Computed values

Calculations on cobalt aluminide (CoAl) (space group P213, #198) with r2SCAN yield a density of 6.066 g/cm³, a mean distance to the nearest neighbour of 2.356 Å, a lattice constant a of 4.548 Å and a mean distance from the Co site to its 7 nearest neighbours of 2.438 Å. Experiment gives CoAl (Pm-3m) a density of 6.1 g/cm³.
With r2SCAN, we obtain for ε-Fe2N-type divanadium carbide a density of 5.836 g/cm³, a mean distance to the nearest neighbour of 2.010 Å, a lattice constant a of 4.993 Å, a lattice constant c of 4.502 Å and a mean distance from the V site to its 3 nearest neighbours of 2.015 Å. In the lab, V2C (phase not stated) shows a density of 5.75 g/cm³ (specific gravity).
Calculations on Ga2Al2N3Sb (space group C2) with r2SCAN yield a density of 5.191 g/cm³, a mean distance to the nearest neighbour of 2.025 Å, a lattice constant a of 10.45 Å, a lattice constant b of 4.964 Å, a lattice constant c of 4.953 Å and a β of the conventional cell of 117.2 °.
Calculations on GaAg3 (space group P-6m2) with r2SCAN yield a density of 9.591 g/cm³, a mean distance to the nearest neighbour of 2.825 Å, a lattice constant a of 2.923 Å, a lattice constant c of 9.202 Å and a mean distance from the Ga site to its 12 nearest neighbours of 2.860 Å.
Calculations on ZrZn2 (space group P-62m, #189) with r2SCAN yield a density of 7.304 g/cm³, a mean distance to the nearest neighbour of 2.650 Å, a lattice constant a of 7.184 Å, a lattice constant c of 3.388 Å and a mean distance from the Zr site to its 11 nearest neighbours of 2.912 Å. In experiments on ZrZn2 (cubic, Fd-3m), the density is 7.16 g/cm³.
Calculations on Ru3Al5 (space group I4mm, #107) with r2SCAN yield a density of 6.514 g/cm³, a mean distance to the nearest neighbour of 2.519 Å, a lattice constant a of 4.427 Å, a lattice constant c of 11.39 Å and a mean distance from the Ru site to its 12 nearest neighbours of 2.749 Å.
With r2SCAN, we obtain for Sr2AlGeP (space group P21/m, #11) a density of 3.763 g/cm³, a mean distance to the nearest neighbour of 2.708 Å, a lattice constant a of 6.818 Å, a lattice constant b of 4.426 Å, a lattice constant c of 8.973 Å and a β of the conventional cell of 94.61 °.
Calculations on Y4SbAs3 (space group Pm-3m) with r2SCAN yield a density of 5.595 g/cm³, a mean distance to the nearest neighbour of 2.964 Å, a lattice constant a of 5.929 Å, a mean distance from Sb to its 6 nearest neighbours of 2.964 Å and a mean distance from As to its 6 nearest neighbours of 2.964 Å.